DFT results

HSE06 on r2SCAN geometries gives an H atom (neighbours Ga at 1.60 Å (which has 3 O); nearest O at 2.62 and 2.77 Å) at an O vacancy holding one H (charge 0; as H on metal; the missing O was bonded to 1 In, 1 Ga and 1 Zn; nearest metals Ga at 1.8 Å, In at 2.0 Å, Zn at 2.5 Å, Zn at 2.8 Å and Ga at 3.6 Å) in a-InGaZnO4 (remark: not checked against measurements; a learned potential made the glass; it may ionize in a larger cell; this form is never the stable one in HSE06) an isotropic ¹H hyperfine coupling of 97 MHz, a principal ¹H hyperfine value (smallest in size) of 92.0 MHz, a principal ¹H hyperfine value (middle in size) of 94.0 MHz and a principal ¹H hyperfine value (largest in size) of 104 MHz.